Calculated properties

Task: estimate the PET-MAD-S 1.6 (machine-learned potential) result for CuAu-I AlGaAs2.
Answer: bulk modulus K 67 GPa

Task: estimate the rev-vdW-DF2 result for half-Heusler NiTiSi.
Answer: harmonic mean of the directional hole effective masses 1.154 m_e